First-principles data

Task: estimate the RPBE//rev-vdW-DF2 result for dissociative loss of Cl from Al(CH₃CH(CH₂)CH₃)3Cl* to Al(CH₃CH(CH₂)CH₃)3* + Cl* on Al/Cu-terminated η2-CuAl(001), with b < c < a (remark: this method puts whole depositions too far uphill; a pose with a barely broken bond is lower).
Answer: reaction energy (each species adsorbed separately) -0.09 eV

Q: What does ωB97X-D3(BJ) give for an intermediate of the gas-phase ligand exchange Ti(CH3)3Br + Al(CH3)3 → Ti(CH3)4 + Al(CH3)2Br (singlet, with both the old and the new bonds, off the path)?
A: The Al-Br distance (bond that the reaction forms) is 2.44 Å and the Al-Br Mayer bond order (bond that the reaction forms) is 0.58.

Task: estimate the r2SCAN meta-GGA result for an excess Au atom in non-crystalline W₅₀Si₂₀N₃₀ (geometry-optimized from the largest cavities, site average) (remark: not checked against measurements; a learned potential made the glass; an estimate, as the glass settled further at some sites).
Answer: solution energy (against bulk Au) 1.22 eV

Q: What does DFT (PBEsol) give for the band of the twist of CH2 bonded to two C (mixed with the rock of CH3 bonded to C; one mode per cell) at the reacting site after the step O-H* + Ru(EtCp)(dmpd) → O-Ru(EtCp)* + Hdmpd (dmpd = 2,4-dimethylpentadienyl) on hydroxyl-terminated monoclinic HfO₂(1̄11) with 2.3 terminal and 2.3 bridged OH per nm² (lateral cell size 1.3 nm²) (remark: not checked against measurements; the product may have lower forms)?
A: The infrared intensity (per cell, field normal to the surface) is 1.2 km/mol.

Q: What does HSE06 on r2SCAN geometries give for the nearest metal to an H on metal at an O vacancy holding one H (charge -1; with two electrons trapped on metals) in low-density a-InGaZnO₄ (ρ = 5.53 g/cm³) (remark: such values missed their lab check, which had only other elements; a learned potential made the glass; some sites may ionize in a larger cell; some sites aren't minima in HSE06; most sites are probably less stable than at charge +1)?
A: The size of the quadrupole coupling C_Q of ¹¹⁵In (mean over 4 sites where that is In) is 339 MHz, the size of the quadrupole coupling C_Q of ¹¹⁵In (lowest of 4 sites where that is In) is 226 MHz, the size of the quadrupole coupling C_Q of ¹¹⁵In (highest of 4 sites where that is In) is 623 MHz and the scatter (1σ) of the size of the quadrupole coupling C_Q of ¹¹⁵In (over 4 sites where that is In) is 190 MHz.

Q: What does ωB97M-V/SMD//B3LYP-D4 with 12 explicit outer waters plus a DLPNO-CCSD(T) correction found without them give for [Pt(OH)₄(H₂O)₂](aq) + C₂H₇NO ⇌ [Pt(C₂H₆NO)(OH)₃(H₂O)](aq) + 2 H₂O (ligand, in any protonation state: ethanolamine) (remark: not checked against measurements, and ωB97M-V/SMD's mean absolute error on binding constants is 2.5 log units)?
A: The log10 of the equilibrium constant at 25 °C is 15.4.

Task: estimate the HSE06 (relaxed in HSE06) result for a single H substituting for one O in amorphous In–Hf oxide of composition In:Hf = 5:1 (7 potential electron traps sampled, Fermi level at the conduction band bottom) (remark: a learned potential made the glass; not checked against measurements).
Answer: share of sites whose stable charge is +1 100 %

Q: What does RPBE give for an isolated Mo adatom on 2 ML of pseudomorphic Ti on Ta(110) (remark: not checked against measurements; the added element's arrangement is assumed)?
A: The hopping diffusion barrier in the easiest direction is 0.261 eV.

Q: What does r2SCAN meta-GGA give for an O atom (neighbours Ga at 1.85 Å (which has 4 O), Ga at 1.92 Å (4 O), Ga at 2.06 Å (4 O); 2.32 Å from the defect) at an O vacancy holding one H (charge +1; as H on metal; the missing O was bonded to 3 Ga and 1 Zn; nearest metals Ga at 1.8 Å, Ga at 2.0 Å, Ga at 2.4 Å, Zn at 2.6 Å and Ga at 3.6 Å) in amorphous mixed oxide of indium, gallium and zinc in the atomic proportions 1:4:1 (remark: such values missed their lab check; a learned potential made the glass)?
A: The quadrupole coupling C_Q of ¹⁷O is 6.13 MHz and the field-gradient asymmetry η is 0.62.

Task: estimate the optB88-vdW//rev-vdW-DF2 result for AlH3(N(CH3)3) adsorbed on Al-terminated Al3Ti(110) precovered with 17.1 Al per nm² (simulation cell of 1.4 nm² in the surface plane) (remark: the same calculation in rev-vdW-DF2 missed its lab check on clean surfaces).
Answer: adsorption energy (negative if bound) -0.86 eV and change in adsorption energy from the clean surface (positive if weaker) 0.52 eV

Q: What does r2SCAN on HSE06 geometries give for C incorporated on the O sublattice neighboring Y incorporated on the Zr sublattice in HZO in Pc (polar orthorhombic phase, Hf and Zr in alternate (001) planes, charge 0, spin 1/2, on the O site with 2 Hf and 1 Zr at a mean 2.11 Å, about C1 symmetry, nucleus: Y with 7 O at 2.16 to 2.99 Å and 1 C at 2.52 Å, part of the defect, 2.52 Å from the atom with the most spin) (remark: this charge is never the stable one; the isotropic part lacks core polarization)?
A: The isotropic ⁸⁹Y hyperfine coupling a is -38.7 MHz and the axial ⁸⁹Y hyperfine coupling b (A∥ = a + 2b) is -4.63 MHz.

Task: estimate the HSE06 on r2SCAN geometries result for a Zn atom (bonded to 4 O; 2.42 Å from the defect) at interstitial H (charge +1; as a hydroxyl; nearest metals Zn at 2.4 Å, Zn at 2.5 Å, Zn at 2.6 Å, Ga at 2.9 Å and Zn at 3.2 Å) in amorphous mixed oxide of indium, gallium and zinc in the atomic proportions 2:1:3 (remark: such values missed their lab check; a learned potential made the glass; includes a lasting rearrangement of the glass).
Answer: quadrupole coupling C_Q of ⁶⁷Zn -11.3 MHz

Q: What does r2SCAN+rVV10 give for a C atom (bonded to 3 H and N) of intact adsorbed HNEtMe on Ru(0001) surface with a 1/4 ML p(2×2) oxygen adlayer in hcp hollow sites (adsorbed at a surface density of 0.99 × 10¹⁴ per cm²)?
A: The bond length C-H is 1.09 Å, the bond length C-N is 1.48 Å and the height above the adsorbate-free surface's top heavy atom is 1.9 Å.

Task: estimate the r2SCAN molecular dynamics result for one impact of a neutral 25 eV H atom on WSe₂ in the monolayer limit (incident along the normal, aimed at a point 0.1 Å from the highest W atom, on a line that passes 1.84 Å from Se at the top and 1.87 Å from Se at the top, slab at 0 K) (remark: one trajectory, not a mean).
Answer: greatest depth of the H (below the host's highest atom, negative above it) 0.85 Å, closest approach of the projectile to any Se atom 1.67 Å, closest approach of the projectile to any W atom 0.82 Å, greatest recoil energy of any of the slab's Se atoms 0.07 eV and greatest recoil energy of any of the slab's W atoms 0.54 eV

Q: What does HSE06 on r2SCAN geometries give for an In atom (bonded to 6 O; 3.75 Å from the defect) at interstitial H (charge +1; as a hydroxyl; nearest metals Ga at 2.5 Å, Ga at 2.7 Å, Ga at 2.7 Å, In at 2.7 Å and Ga at 3.3 Å) in non-crystalline In-Ga oxide of metal composition In:Ga = 1:2 (remark: such values missed their lab check, which had only other elements; a learned potential made the glass; the sign means little, as η is near 1)?
A: The quadrupole coupling C_Q of ¹¹⁵In is -314 MHz.

Task: estimate the r2SCAN meta-GGA result for a Zn atom (bonded to 3 O; 2.86 Å from the defect) at interstitial H (charge -1; as H on metal; nearest metals Ga at 1.6 Å, Ga at 2.6 Å, Ga at 2.7 Å, Ga at 2.8 Å and Zn at 2.9 Å) in amorphous Ga-Zn oxide (Ga:Zn = 5:1) (remark: such values missed their lab check; a learned potential made the glass; usually not the lowest form at this charge).
Answer: quadrupole coupling C_Q of ⁶⁷Zn 52.0 MHz and field-gradient asymmetry η 0.43